{"formula": "MgNi₇Sb₂", "sg": "I4/mmm", "xc": "DFT-r2SCAN", "electrons per atom (filled shells, Ni 3d)": 9.0, "band centre from the Fermi level (filled shells, Ni 3d) [eV]": -1.76, "electrons per atom (filled shells, Sb 5s)": 1.6, "band centre from the Fermi level (filled shells, Sb 5s) [eV]": -10.33, "electrons per atom (filled shells, Sb 5p)": 3.6, "band centre from the Fermi level (filled shells, Sb 5p) [eV]": -4.24}
{"formula": "strontium dihydroxide", "sg": "Pnma", "experiment": "refractive index 1.599 (at 589 nm, middle principal value)", "xc": "r2SCAN shifted to the HSE06 gap", "refractive index at 589 nm (along a)": 1.61, "refractive index at 589 nm (along b)": 1.61, "refractive index at 589 nm (along c)": 1.62}